formula; symmetry; system; method; remark; result
added argon atom in amorphous Ti35Al15N50; -; in one cell, at the highest saddle of the easiest endless path, with nearby atoms Ti 2.41, Ti 2.49, Ti 2.60, N 2.64, N 2.66, Ti 2.66, N 2.72, N 2.76, Ti 2.84 Å away, without zero-point energy; PBEsol on rescaled r2SCAN geometries; "not checked against measurements; the glass itself settled at a site, which makes this unsure; a most stable site has a host atom moved to another place, and a lower one may have been missed; an unconverged hop may be higher; for H in metallic glasses such barriers are mostly above the measured ones; a learned potential made the glass"; diffusivity activation energy (E_a) 4.59 eV
bare θ-TaN(0001), ending in Ta; -; "C atom (in C4H12NSi; bonded to 3 H and N; C-N 1.46 Å) of reacted SiMe2(NMe2)2 (split into C4H12NSi (on Ta) and C2H6N (on Ta)), coverage 1.12 per nm²"; r2SCAN ΔSCF on r2SCAN+rVV10 geometries; "not checked against measurements; the surface is metastable, as it has a lower form; other products may be lower"; "C 1s CLS (reference: C bonded to 3 H and N in gaseous BDMADMS, adsorbate-free surface WF added) -0.14 eV; initial-state part of the C 1s shift (relative to C bonded to 3 H and N in gaseous SiMe2(NMe2)2, after adding the adsorbate-free surface's work function) 2.46 eV; final-state (screening) part of the C 1s shift (relative to C bonded to 3 H and N in gaseous SiMe2(NMe2)2, after adding the adsorbate-free surface's work function) -2.60 eV"
F_O defect in a-In-Ga-Zn-O with a cation ratio of In:Ga:Zn = 1:4:1; -; at an O site originally bonded to Ga at 1.80 Å, Ga at 1.81 Å, Ga at 2.03 Å; DFT-r2SCAN; "a learned potential made the glass; not checked against measurements; one site in one model"; Fermi level, counted upwards from the conduction band minimum, at which the ion takes two electrons and parts into a neutral O vacancy and a distant ion (charge +1) 0.08 eV
amorphous-phase ZnSnO3; -; reaction Zn-O + H2O → Zn-OH + H-O of one molecule with one Zn-O bond, mean over 3 typical bonds; r2SCAN on r2SCAN+rVV10 geometries; "the same calculation in r2SCAN+rVV10 missed its lab check on reaction energies; a learned potential made the glass; the search is unsure in glasses with a metal; the search may have missed a lower form; at some sites the energy may include a settling of the glass"; energy of the product minus that of the free molecule plus the empty glass 1.21 eV
clean Ta(110) surface; -; N atom (bonded to 2 C, and to 2 Ta of the surface) of intact adsorbed pyridine, coverage 0.81 per nm²; r2SCAN ΔSCF on r2SCAN+rVV10 geometries; its lab check passed, but had no case like this; N 1s BE (vs. E_F, one-point calibration to experiment) 398.60 eV
amorphous In-Zn-O with In:Zn = 2:1; -; "In atom (with a share of the trapped electrons; neighbours O at 2.08, 2.26, 2.26, 2.35 and 2.49 Å; nearest metal In at 3.02 Å; 2.81 Å from the defect) at interstitial H (charge -1; as a hydroxyl; nearest metals In at 2.6 Å, In at 2.8 Å, In at 2.8 Å, In at 2.8 Å and In at 3.2 Å)"; DFT-r2SCAN; "such values missed their lab check, which had only other elements; a learned potential made the glass; it may ionize in a larger cell; metals trap two of the electrons, and in HSE06 such forms are almost never as stable as charge +1; includes a lasting rearrangement of the glass"; "¹¹⁵In quadrupolar coupling constant C_Q -300 MHz; quadrupolar asymmetry 0.10"
gaseous SiMe(NC4H8); -; name: methyl(pyrrolidino)silicon; binary-encounter-Bethe (BEB) theory on G0W0 levels//ωB97X-D3(BJ); not checked against measurements; "total electron impact ionisation cross-section at 70 eV 20.4 Å²; total electron impact ionisation cross-section at 100 eV 19.6 Å²; total electron impact ionisation cross-section at 200 eV 15.2 Å²; total electron impact ionisation cross-section at 500 eV 8.74 Å²; total electron impact ionisation cross-section at 1000 eV 5.26 Å²"
amorphous In-Zn-O with In:Zn = 1:3; -; "12 O atoms (those within 4 Å of the defect) at interstitial H (charge -1; as H on metal; nearest metals Zn at 1.6 Å, Zn at 2.4 Å, Zn at 2.4 Å, Zn at 2.7 Å and Zn at 3.2 Å)"; DFT-r2SCAN; "not checked against measurements; a learned potential made the glass; usually not the lowest form at this charge; includes a lasting rearrangement of the glass; without the cell's charged background, about 0.2 eV higher per unit of positive charge"; mean initial-state ΔE_B(O 1s) relative to the same atoms with no defect -0.07 eV
bond-breaking step CH3OH* → CH3O* + H* on oxygen-precovered ruthenium (0001), 11.8 O nm⁻²; -; 1.02 nm² cell; r2SCAN+rVV10//rev-vdW-DF2; not checked against measurements; reaction energy E_rxn, non-interacting separate adsorbates 0.35 eV
amorphous In-Zn-O with In:Zn = 1:5; -; "O atom (of a hydroxyl; neighbours Zn at 1.97 Å (which has 5 O), Zn at 2.05 Å (5 O), Zn at 2.09 Å (5 O); H at 0.969 Å; 0.97 Å from the defect) at interstitial H (charge +1; as a hydroxyl; nearest metals Zn at 2.4 Å, Zn at 2.5 Å, Zn at 2.5 Å, Zn at 2.6 Å and Zn at 2.6 Å)"; r2SCAN with half a core hole; "such values missed their lab check; a learned potential made the glass; includes a lasting rearrangement of the glass"; "change in oxygen K-edge X-ray absorption onset energy from that of the same atom without the defect 1.67 eV; centre-of-gravity shift of the O K-edge absorption spectrum with respect to the same atom in the defect-free cell 1.75 eV"
alpha-Al2O3; No. 167; Mo_Al defect, charge +1, spin 1, about C1 symmetry, nucleus: Al with 6 O at 1.85 to 1.97 Å, 3.27 Å from the atom with the most spin; DD-PBE0 on HSE06 geometries; the isotropic part lacks core polarization; "a_iso(²⁷Al) 6.25 MHz; ²⁷Al anisotropic hyperfine constant b (A∥ = a + 2b) 0.80 MHz"
homogeneous gas-phase protolytic reaction between SiCl(CH3)3 and CH3CH2OH producing SiCl(CH3)2(OCH2CH3) and CH4; -; -; ωB97M-V//ωB97X-D3(BJ); -; "ΔH_rxn at 298 K -112.5 kJ/mol; ΔG of reaction at 100 °C and 1 bar -105.4 kJ/mol; ΔG of reaction at 200 °C and 1 bar -102.5 kJ/mol; ΔG of reaction at 300 °C and 1 bar -99.5 kJ/mol; ΔG of reaction at 400 °C and 1 bar -96.2 kJ/mol"